DFT results

formula & symmetry & case & functional & calculated energy band gap [eV] \\
\hline
L12-ordered Fe3Pt & - & two-up, one-down spin sequence & PBEsol+SOC & 0.00 \\
GePt2S4Se2 & P3m1 & - & rev-vdW-DF2 & 0.00 \\
orthorhombic GeLaMn & Pmmn & +−+− spin arrangement & r2SCAN & 0.00 \\
tetragonal Ni8Zr & I4/mmm & - & r2SCAN & 0.00 \\